GGA-PBE gives Rb3CsCl2Br2 (No. 139) (remark: without LO-TO splitting) an ω_max(Γ) of 109 cm⁻¹. DFT-LDA gives InScN2 (P3m1) (P3m1 order with 38% unlike pairs) a V/N of 14.3 Å3/atom. GGA-PBEsol gives Sc2ZnO4 (No. 227) a volumetric mass density of 4.434 g cm⁻³, a mean nearest-neighbour distance of 2.039 angstrom, a lattice parameter a of 8.693 angstrom and a ⟨d⟩ from the Sc site to its 6 NNs of 2.100 angstrom. PBE+D3(BJ) predicts that ReSSe (No. 156) has a formation energy from the elements of -0.24 eV per atom.